{"formula": "HfNb2Mo3N6", "sg": "P312", "case": "W substituting for Nb (site 2 of 2), 1 in 6", "xc": "LAK", "D(E) averaged from about 0.4 eV below to about 0.4 eV above EF [states/eV per atom]": 0.382}